Calculated properties

formula; case; theory; remark; result
oxygen-vacancy–nitrogen complex near the interface of an amorphous HfO2 film on amorphous In3GaZn2O8; distance from interface 1 into the amorphous In3GaZn2O8: 0.5 Å; TASK; "one site in one model; the glass itself may hold the carrier; the passivant doesn't stay bonded at the defect; includes a wider rearrangement of the stack; the same calculation in HSE06 missed its lab check"; transition level above valence band of amorphous In3GaZn2O8 (+5/0) 0.70 eV
first transition state in the aqueous cleavage of the Si-P bond of SiH2(OH)-PH2 (a cluster model of phosphorus-doped silicon) by water (helped by H3PO4); "3 further explicit waters, etchant at 1 mol/L, associative path; at this point: 2 H transfers"; B3LYP-D4/C-PCM; -; "Si-P distance (bond to the leaving group) 2.293 Å; magnitude of the imaginary frequency 1025 cm-1"